Calculated properties

V5Au (Cmmm), Ag_Au, 1-in-4 replacement | HSE06 | near-Fermi-level density of states (DOS, window half-width ≈ 0.4 eV): 0.619 states/eV per atom
Co2PtNi2Al3 (Cmmm), neutral Vac_Ni, calculated in a cell of 32 atoms | r2SCAN | near-Fermi-level density of states (DOS, window half-width ≈ 0.4 eV): 0.765 states/eV per atom
Sc3Ru3Ge2Si (P-62m) | HISS | near-Fermi-level density of states (DOS, window half-width ≈ 0.4 eV): 0.119 states/eV per atom
Pt4PdCu4 (I4/mmm), neutral H_i, calculated in a cell of 27 atoms | HSE06 | near-Fermi-level density of states (DOS, window half-width ≈ 0.4 eV): 0.420 states/eV per atom
HfPd9Sn2 (P4/mmm), neutral Hf_Pd (site 1 of 4), calculated in a cell of 24 atoms | LDA | near-Fermi-level density of states (DOS, window half-width ≈ 0.4 eV): 0.441 states/eV per atom
Mg2VO4 (Fd-3m) | BEEF-vdW | near-Fermi-level density of states (DOS, window half-width ≈ 0.4 eV): 0.371 states/eV per atom | spin polarization near E_F: 99.99 % | maximum atom-resolved spin moment: 0.974 μ_B
PtZn3 (Pm-3m), Mn_Pt, 1-in-8 replacement | HSE06 | near-Fermi-level density of states (DOS, window half-width ≈ 0.4 eV): 0.228 states/eV per atom | spin polarization near E_F: 6.71 % | total spin magnetic moment of the cell: 3.754 μ_B | maximum atom-resolved spin moment: 4.203 μ_B
Hf4AlP (I422), Ti substituting for Hf, 1 in 16 | PBEsol | near-Fermi-level density of states (DOS, window half-width ≈ 0.4 eV): 0.519 states/eV per atom
Cd5Pb3S2Se2Te4 (Fmmm) | r2SCAN | near-Fermi-level density of states (DOS, window half-width ≈ 0.4 eV): 0.159 states/eV per atom
W2NCl8 (P-1) | HSE06 | near-Fermi-level density of states (DOS, window half-width ≈ 0.4 eV): 0.257 states/eV per atom
BaCaSr2Cd4 (Pm) | SOGGA11 | near-Fermi-level density of states (DOS, window half-width ≈ 0.4 eV): 0.848 states/eV per atom
Ca2CuNiSi4 (Imm2) | HSE06 | near-Fermi-level density of states (DOS, window half-width ≈ 0.4 eV): 0.225 states/eV per atom | excess enthalpy over a mechanical mixture of P63/mmc CaNiSi2 and P63/mmc CaCuSi2: -14.17 meV per atom